HSE06 hybrid DFT gives Sc2PSe [Pmmn] (+1.5% isotropic strain within the (001) plane) a near-Fermi-level density of states (DOS, window half-width ≈ 0.2 eV) of 0.274 states/eV per atom, a strain energy of 5.528 meV per atom and an average in-plane stress (σ_xx + σ_yy)/2 (tensile > 0) of 2.940 GPa.

GW (G0W0 from HSE06) gives 1T-PtS2 [P-3m1] a theoretical minimum vertical band gap of 1.859 eV.

DFT-LDA predicts that BiSeI (bismuth selenoiodide) [P21/m] has an absorption edge at α = 10 μm⁻¹ of 1.938 eV, a power reflection coefficient at 589 nm of 44.41 %, a real part of the complex refractive index at 589 nm of 4.887, an imaginary refractive index (589 nm) of 0.712, a real part of the complex refractive index at 193 nm of 0.909 and an imaginary refractive index (193 nm) of 1.285.

EAM (force field) gives Ag6Co [R-3] (remark: without LO-TO splitting) a highest Γ-point phonon frequency of 177 cm^-1.

r2SCAN+D3(BJ) gives TiSnPtSe6 [P3m1] (+1% uniaxial strain along [1-100]) a power reflection coefficient at 589 nm of 44.83 %, a real part of the complex refractive index at 589 nm of 3.789, an imaginary refractive index (589 nm) of 2.130, a real part of the complex refractive index at 193 nm of 2.283 and an imaginary refractive index (193 nm) of 2.000.

PBEsol+U predicts that CuWO3F2 [P21/m] has a maximum local spin moment of 0.753 Bohr magnetons.

r2SCAN meta-GGA predicts that TiZr2C2 [Immm] has a bulk elastic modulus of 168 GPa.

r2SCAN meta-GGA gives Mg2Co3Ga [R-3m] a formation enthalpy of -0.16 eV atom⁻¹.